Computed values

Task: estimate the GGA-PBEsol result for Ga2Al2N3As in Pm.
Answer: N(E) within ~0.4 eV of EF 0.065 states/eV per atom

Task: estimate the GGA-PBE result for Zn₂Al₅ in C2/m.
Answer: N(E) within ~0.4 eV of EF 0.375 states/eV per atom

Q: What does r²SCAN+rVV10 give for neutral antisite P on the Rh sublattice (P_Rh) in antifluorite Rh₂P (supercell of 24 atoms)?
A: The N(E) within ~0.4 eV of EF is 0.312 states/eV per atom.

Task: estimate the GGA-PBEsol result for Ru3Co2NiAl6 in P-3m1.
Answer: N(E) within ~0.4 eV of EF 0.340 states/eV per atom

Q: What does GGA-PBE give for a 2D sheet of Hf₂Ta₂S₄Te₃Se (remark: doubtful)?
A: The N(E) within ~0.4 eV of EF is 0.415 states/eV per atom.

Q: What does rSCAN give for Ti in P6/mmm?
A: The N(E) within ~0.4 eV of EF is 0.917 states/eV per atom.

Task: estimate the r²SCAN result for Pd₂Ge in P31m.
Answer: N(E) within ~0.4 eV of EF 0.228 states/eV per atom

Task: estimate the RPBE result for a C dopant on a N site (C_N) (site 4 of 4) in Hf₇ZrN₈ in P6̄m2 (4.17% C doping).
Answer: N(E) within ~0.4 eV of EF 0.237 states/eV per atom

Task: estimate the PBE+D3 result for Al3InSb2Bi2 in Fmm2.
Answer: N(E) within ~0.4 eV of EF 0.246 states/eV per atom

Task: estimate the DFT-LDA result for a neutral Hf vacancy in HfMo2 in Fd-3m (24-atom cell).
Answer: N(E) within ~0.4 eV of EF 0.818 states/eV per atom

Q: What does GGA-PBEsol give for LaFeSi in P4/nmm?
A: The N(E) within ~0.4 eV of EF is 0.869 states/eV per atom.

Q: What does DFT-LDA give for Ti₂VS₄Se₂ in P3m1?
A: The N(E) within ~0.4 eV of EF is 0.437 states/eV per atom, the spin polarization near the Fermi level is 21.97 % and the largest local spin magnetic moment μ_spin is 1.021 μ_B.

Task: estimate the r²SCAN result for a neutral O interstitial defect (Oᵢ) in Pt (supercell of 27 atoms).
Answer: N(E) within ~0.4 eV of EF 1.315 states/eV per atom

Q: What does GGA-PBEsol give for a substitutional La dopant (La_Pa) in Pa in Fm3̄m (1 out of 27)?
A: The N(E) within ~0.4 eV of EF is 1.903 states/eV per atom.

Q: What does GGA-PBEsol give for a La dopant on a Ta site (La_Ta) in BaTaO₃ in R3̄m (biaxial ε∥ = -2% on (111), 14.3% La)?
A: The N(E) within ~0.4 eV of EF is 0.205 states/eV per atom.

Task: estimate the rev-vdW-DF2 result for P substituting for N (next to 2 Nb and 4 Ta) in TaNbCN in Pmm2 (25% P).
Answer: N(E) within ~0.4 eV of EF 0.365 states/eV per atom

Q: What does DFT-LDA give for CoCuAl2 in P4/mmm?
A: The N(E) within ~0.4 eV of EF is 0.453 states/eV per atom and the largest local spin magnetic moment μ_spin is 0.001 μ_B.

Q: What does TPSS give for a neutral C interstitial defect (Cᵢ) in hcp Pd in P6₃/mmc (supercell of 36 atoms) (remark: doubtful)?
A: The N(E) within ~0.4 eV of EF is 1.456 states/eV per atom.

Task: estimate the GGA-PBEsol result for a neutral B vacancy (site 1 of 2) in FeCoB2 in Pmn21 (32-atom cell).
Answer: N(E) within ~0.4 eV of EF 0.717 states/eV per atom, spin polarization near the Fermi level -53.20 %, total magnetization of the cell 11.09 μ_B and largest local spin magnetic moment μ_spin 1.536 μ_B

Task: estimate the GGA-PBEsol result for Sn3Ge3C2 in R3m.
Answer: N(E) within ~0.4 eV of EF 0.455 states/eV per atom

Q: What does r²SCAN give for a Fe dopant on a Co site (Fe_Co) (site 1 of 2) in Co₃NiSi₈ in Cmmm (1 out of 6)?
A: The N(E) within ~0.4 eV of EF is 0.308 states/eV per atom.

Q: What does GGA-PBEsol give for a neutral native C interstitial (Cᵢ) in Zr₃NbC₄ in R3̄m (supercell of 32 atoms)?
A: The N(E) within ~0.4 eV of EF is 0.261 states/eV per atom.

Task: estimate the r²SCAN result for a S dopant on a C site (S_C) in MgCNi₃ in Pm3̄m (1 out of 8).
Answer: N(E) within ~0.4 eV of EF 0.566 states/eV per atom

Q: What does SCAN give for BaCaMg₂Zn₂ in Amm2?
A: The N(E) within ~0.4 eV of EF is 0.610 states/eV per atom.